DFT results

compound, space group, case, method, remark, result
ordered Cd0.5Hg0.5S, No. 160, "(11-20) face, 6.2 Å slab", PBEsol, -, ionization energy 5.70 eV
PbSnSe2, No. 129, "(100) face, 6.5 Å slab", SCAN, doubtful: it includes the strain energy of another functional's geometry, γ_surf 0.41 J m⁻²
ordered In0.2Ga0.4Al0.4Sb, No. 8, "neutral V_Sb defect (next to 1 Ga and 3 In), relative to the pure elements, supercell of 30 atoms", LDA, doubtful: it includes the strain energy of another functional's geometry, formation enthalpy 1.95 eV
aluminium diboride (AlB2), No. 191, "(11-20) face, 6.0 Å slab", PBE, -, D(E) averaged from about 0.2 eV below to about 0.2 eV above EF 0.233 states/eV per atom